DFT results

| Crystal | Symmetry | Theory | Result |
|---|---|---|---|
| Pa2NpO6 | P-3m1 | r2SCAN+U | mean atoms-in-molecules (AIM) basin volume for Pa 15.7 Å^3; mean atoms-in-molecules (AIM) basin volume for Np 17.6 Å^3; mean atoms-in-molecules (AIM) basin volume for O 12.5 Å^3 |
| C16H16N2 | P21/c | r2SCAN+rVV10 | energy above the convex hull 189 meV atom⁻¹; E_coh 5.00 eV per atom; density ρ 1.24 g/cc |
| Cu2CoTeO6 | C2/c | r2SCAN+U | Cu magnetic moment -0.62 μB; Co magnetic moment 2.48 μB |
| NbPdZn2 | P4/mmm | r²SCAN | g(EF) 0.39 per eV per atom |
| BaAgGa11 | C2/m | r²SCAN | g(EF) 0.34 per eV per atom |
| HfGe2F8 | C2/m | r2SCAN+rVV10 shifted to the HSE06 gap | n at 589 nm along the indicatrix axis 6° from the crystallographic c axis 1.63; refractive index along the b axis at 589 nm 1.68; 589 nm index of refraction with vibration direction approximately normal to (100) 1.68 |
| TaV2Ru3 | P4/mmm | r²SCAN | worst-axis resistivity scaling figure of merit ρ0 × λ 29.0 ×10⁻¹⁶ Ω m² |
| Sc14MgZr | Amm2 | r²SCAN | mean atoms-in-molecules (AIM) basin volume for Sc 22.2 Å^3; mean atoms-in-molecules (AIM) basin volume for Mg 28.7 Å^3; mean atoms-in-molecules (AIM) basin volume for Zr 51.5 Å^3 |
| Y4Ta2Si3C3 | C2/c | r²SCAN | theoretical energy gap 0.00 eV |
| SrZn(CO3)2 | R-3 | r²SCAN | elastic stiffness C11 183 GPa; elastic stiffness C12 89.1 GPa; elastic stiffness C13 66.9 GPa; elastic stiffness C33 101 GPa; elastic stiffness C44 31.6 GPa; elastic stiffness C14 14.9 GPa |
| TiNb14Cr | Cmmm | r²SCAN | distance between nearest niobium atoms 2.80 Å; minimum Nb–Cr interatomic distance 2.82 Å; minimum Ti–Nb interatomic distance 2.83 Å |
| La5FePb3 | P63/mcm | r²SCAN | g(EF) 0.43 per eV per atom |
| Y5IrTe4 | I4/mmm | r2SCAN+rVV10 | G-modulus 36.4 GPa; Young's modulus E 92.0 GPa; Poisson ratio 0.26; density ρ 6.81 g/cc; incompressibility K 65.0 GPa; Ranganathan–Ostoja-Starzewski anisotropy index 1.0 |
| Ca2Mg2Cu | Cmc21 | r²SCAN | minimum Mg–Cu interatomic distance 2.78 Å; minimum Ca–Cu interatomic distance 3.02 Å |
| thorium digermanide | Cmcm | r²SCAN | density of states at the Fermi level with spin-orbit coupling 0.32 per eV per atom |
| La2Pt3AuSi4 | P-4m2 | r²SCAN | G-modulus 63.6 GPa; Young's modulus E 167 GPa; Poisson ratio 0.31; density ρ 10.5 g/cc; incompressibility K 146 GPa; Ranganathan–Ostoja-Starzewski anisotropy index 0.38 |